When orthorhombic ordered Ba₀.₂₅Sr₀.₅Ca₀.₂₅ (Pmmm, orthorhombic) is calculated with r²SCAN, the ρλ along the worst axis is 61.2 ×10⁻¹⁶ Ω m². When tetragonal WFe₂Ir (P4/mmm, tetragonal) is calculated with r²SCAN, the ρλ along the worst axis is 10.7 ×10⁻¹⁶ Ω m². We ran r²SCAN on Sr3AlTi2O9 (P-3m1) and found that its ρλ along the worst axis is 38.3 ×10⁻¹⁶ Ω m² and its transport spin polarization P_t is -91 %. When orthorhombic Nb₆Si₅ (Ibam, orthorhombic) is calculated with r²SCAN, the ρλ along the worst axis is 33.0 ×10⁻¹⁶ Ω m².